Computed values

| Crystal | Space group | Theory | Result |
|---|---|---|---|
| Zr6FeCu | I4/mmm, tetragonal | DFT (r2SCAN) | Zr–Cu nearest-neighbor distance 2.81 Å; Zr–Fe nearest-neighbor distance 2.81 Å; shortest Zr–Zr distance 3.14 Å |
| Ca6P3N | R-3, rhombohedral | r2SCAN+rVV10 | Ca–N nearest-neighbor distance 2.44 Å; Ca–P nearest-neighbor distance 2.82 Å |